Calculated properties

## rutile SnO2 (space group P4_2/mnm), Sn-site Mg, charge -1, spin 1/2, about Cs symmetry, nucleus: Sn with 6 O at 2.02 to 2.09 Å, 4.78 Å from the atom with the most spin, mean of 2 alike
HSE results
remark: the isotropic part lacks core polarization
tin-119 hyperfine tensor eigenvalue with the smallest absolute value: 13.5 MHz
principal ¹¹⁹Sn hyperfine coupling constant of intermediate magnitude: 16.9 MHz
principal ¹¹⁹Sn hyperfine coupling constant of largest magnitude: 17.0 MHz

## monoclinic ZrO2 (space group P21/c), Sn on Zr's site, charge +1, spin 1/2, about C1 symmetry, nucleus: Sn with 7 O at 2.03 to 2.41 Å, part of the defect, 2.17 Å from the atom with the most spin
HSE results
remark: the isotropic part lacks core polarization
tin-119 hyperfine tensor eigenvalue with the smallest absolute value: 128 MHz
principal ¹¹⁹Sn hyperfine coupling constant of intermediate magnitude: 132 MHz
principal ¹¹⁹Sn hyperfine coupling constant of largest magnitude: 146 MHz

## monoclinic HfO2, complex of an O vacancy and Hf-site Sn, charge +1, spin 1/2, on the O site with 3 Hf at a mean 2.08 Å, about C1 symmetry, nucleus: Sn with 6 O at 2.07 to 2.33 Å, part of the defect and with the most spin
HSE results
remark: this charge is never the stable one; the isotropic part lacks core polarization
tin-119 hyperfine tensor eigenvalue with the smallest absolute value: -11486 MHz
principal ¹¹⁹Sn hyperfine coupling constant of intermediate magnitude: -11495 MHz
principal ¹¹⁹Sn hyperfine coupling constant of largest magnitude: -12026 MHz

## monoclinic InGaZnO4 (space group P2/m), complex of a Ga vacancy and Ga-site Sn, Ga and Zn ordered in rows, charge -1, spin 1/2, about C1 symmetry, nucleus: Sn with 5 O at 1.94 to 2.06 Å, part of the defect, 4.01 Å from the atom with the most spin
HSE results
remark: this charge is never the stable one; the isotropic part lacks core polarization
tin-119 hyperfine tensor eigenvalue with the smallest absolute value: 3.17 MHz
principal ¹¹⁹Sn hyperfine coupling constant of intermediate magnitude: 3.62 MHz
principal ¹¹⁹Sn hyperfine coupling constant of largest magnitude: 4.50 MHz